Calculated properties

Calculations on the gas-phase reaction SiMe3(NEt2) + H2O → SiMe2(NEt2)(OH) + CH4 with r2SCAN-D4//PBE0-D3(BJ) (remark: not checked against measurements; the barrier from the reactants' complex may be much higher) yield an activation enthalpy at 298 K (one step, from separated reactants) of 167.6 kJ/mol.